Q: What does optB88-vdW//rev-vdW-DF2 give for CH3CH2I on EtCp-precovered Ru(0001) (1.9 EtCp/nm²) (1.59 nm² of surface per periodic cell) (remark: the same calculation in rev-vdW-DF2 missed its lab check on clean surfaces; the clean surface's cell may differ in width)?
A: The adsorption energy difference from the bare surface (positive if weaker) is 0.12 eV.